Calculated properties

Crystal & Space group & Method & Result \\
\hline
MgScSe$_2$ & P4/mmm, tetragonal & PET-OMat-S (machine-learned potential) & Voigt–Reuss–Hill shear modulus 33.88 GPa; Young's modulus (Voigt–Reuss–Hill average) 87.46 GPa; single-crystal elastic constant C11 119.9 GPa; single-crystal elastic constant C12 60.62 GPa; single-crystal elastic constant C13 33.86 GPa; single-crystal elastic constant C33 131.2 GPa \\
HfZr$_2$SiO$_8$ & P$\bar{4}$2m, tetragonal & GGA-PBEsol & Voigt–Reuss–Hill shear modulus 96.98 GPa; Young's modulus (Voigt–Reuss–Hill average) 256.5 GPa; single-crystal elastic constant C11 396.7 GPa; single-crystal elastic constant C12 159.5 GPa; single-crystal elastic constant C13 165.6 GPa \\
Li$_2$GaScO$_4$ & I$\bar{4}$, tetragonal & GGA-PBEsol & Voigt–Reuss–Hill shear modulus 32.80 GPa; Young's modulus (Voigt–Reuss–Hill average) 86.83 GPa; single-crystal elastic constant C11 94.39 GPa; single-crystal elastic constant C12 67.89 GPa; single-crystal elastic constant C13 74.77 GPa \\
Pd4GeSi & P4mm & PET-OMat-S (machine-learned potential) & Voigt–Reuss–Hill shear modulus 37.27 GPa; Young's modulus (Voigt–Reuss–Hill average) 103.4 GPa; single-crystal elastic constant C11 179.7 GPa; single-crystal elastic constant C12 147.6 GPa; single-crystal elastic constant C13 113.8 GPa; single-crystal elastic constant C33 273.3 GPa \\
CoGaF$_6$ & R$\bar{3}$, rhombohedral & CHGNet 0.3.0 (machine-learned potential) & Voigt–Reuss–Hill shear modulus 18.67 GPa; Young's modulus (Voigt–Reuss–Hill average) 47.07 GPa; single-crystal elastic constant C11 48.83 GPa; single-crystal elastic constant C12 11.99 GPa; single-crystal elastic constant C13 30.18 GPa; single-crystal elastic constant C33 74.56 GPa \\
WMoIrPt & Pmmm, orthorhombic & SevenNet-l3i5 (machine-learned potential) & Voigt–Reuss–Hill shear modulus 103.7 GPa; Young's modulus (Voigt–Reuss–Hill average) 279.8 GPa; VRH Poisson's ratio 0.349; polycrystalline P-wave velocity 4.976 km s⁻¹; aggregate shear-wave velocity V$_S$ 2.398 km s⁻¹; Debye characteristic temperature from elastic data 322.9 K \\
In5P4Sb & I-4m2 & GGA-PBEsol & Voigt–Reuss–Hill shear modulus 28.18 GPa; Young's modulus (Voigt–Reuss–Hill average) 73.16 GPa; single-crystal elastic constant C11 104.5 GPa; single-crystal elastic constant C12 29.98 GPa; single-crystal elastic constant C13 47.67 GPa; single-crystal elastic constant C33 83.95 GPa \\
NaGeP & P63mc & PET-OMAD-S (machine-learned potential) & Voigt–Reuss–Hill shear modulus 26.51 GPa; Young's modulus (Voigt–Reuss–Hill average) 65.58 GPa; single-crystal elastic constant C11 98.67 GPa; single-crystal elastic constant C12 22.85 GPa; single-crystal elastic constant C13 20.32 GPa; single-crystal elastic constant C33 60.11 GPa \\
NbOIBr & P1 & HSE06+D3(BJ) & Voigt–Reuss–Hill shear modulus 24.77 GPa; Young's modulus (Voigt–Reuss–Hill average) 59.84 GPa; maximum zone-centre phonon frequency ω$_{max}$ of the modelled cell 532.3 1/cm; formation energy referenced to the C2 phases of NbOBr$_2$ and NbOI$_2$ 7.973 meV per atom; VRH Poisson's ratio 0.208 \\
Hg$_5$S$_2$Te$_3$ & Imm2, orthorhombic & GGA-PBEsol & Voigt–Reuss–Hill shear modulus 14.38 GPa; Young's modulus (Voigt–Reuss–Hill average) 39.09 GPa; VRH Poisson's ratio 0.359; polycrystalline P-wave velocity 2.880 km s⁻¹; aggregate shear-wave velocity V$_S$ 1.349 km s⁻¹; Debye characteristic temperature from elastic data 144.8 K \\
Ba$_2$PtCuSb$_2$ & P$\bar{6}$m2, hexagonal & PET-OMAD-S (machine-learned potential) & Voigt–Reuss–Hill shear modulus 23.24 GPa; Young's modulus (Voigt–Reuss–Hill average) 60.99 GPa; single-crystal elastic constant C11 102.2 GPa; single-crystal elastic constant C12 61.41 GPa; single-crystal elastic constant C13 29.34 GPa; single-crystal elastic constant C33 67.22 GPa \\
Sr$_2$BaGa & P4mm, tetragonal & SevenNet-0 (machine-learned potential) & Voigt–Reuss–Hill shear modulus 7.58 GPa; Young's modulus (Voigt–Reuss–Hill average) 19.96 GPa; single-crystal elastic constant C11 28.93 GPa; single-crystal elastic constant C12 10.54 GPa; single-crystal elastic constant C13 14.25 GPa; single-crystal elastic constant C33 28.06 GPa \\
Mg$_2$PbHg$_3$Se$_3$Te$_3$ & Cm, monoclinic & PET-MAD-S 1.6 (machine-learned potential) & Voigt–Reuss–Hill shear modulus 10.31 GPa; Young's modulus (Voigt–Reuss–Hill average) 28.14 GPa; VRH Poisson's ratio 0.364; polycrystalline P-wave velocity 2.775 km s⁻¹; aggregate shear-wave velocity V$_S$ 1.283 km s⁻¹; Debye characteristic temperature from elastic data 134.7 K \\
HgGaF$_4$ & P$\bar{1}$, triclinic & rVV10 & Voigt–Reuss–Hill shear modulus 18.16 GPa; Young's modulus (Voigt–Reuss–Hill average) 47.63 GPa; VRH Poisson's ratio 0.311 \\
In$_5$P$_4$As & I$\bar{4}$m2, tetragonal & PET-OMAD-S (machine-learned potential) & Voigt–Reuss–Hill shear modulus 30.25 GPa; Young's modulus (Voigt–Reuss–Hill average) 78.20 GPa; single-crystal elastic constant C11 110.4 GPa; single-crystal elastic constant C12 28.74 GPa; single-crystal elastic constant C13 49.90 GPa; single-crystal elastic constant C33 87.54 GPa \\
ZrTiSi$_2$ & Pmn2$_1$, orthorhombic & SevenNet-l3i5 (machine-learned potential) & Voigt–Reuss–Hill shear modulus 76.38 GPa; Young's modulus (Voigt–Reuss–Hill average) 194.5 GPa; VRH Poisson's ratio 0.273; polycrystalline P-wave velocity 7.053 km s⁻¹; aggregate shear-wave velocity V$_S$ 3.939 km s⁻¹; Debye characteristic temperature from elastic data 513.2 K \\